Computed values

When ZnV4S8 (F-43m) is calculated with r2SCAN meta-GGA, the dNN(Zn–S) is 2.30 Å and the dNN(V–S) is 2.32 Å.

We ran r2SCAN meta-GGA on trigonal Sr3Hf2TiO9 (P-3m1) and found that its dNN(Ti–O) is 1.96 Å, its dNN(Hf–O) is 2.05 Å and its dNN(Sr–O) is 2.83 Å.